First-principles data

NaEuZn2 in P4/mmm, at 1 GPa; WC; DOS within ~0.4 eV of EF 1.049 states/eV per atom; largest local magnetic moment (spin contribution) 6.743 μB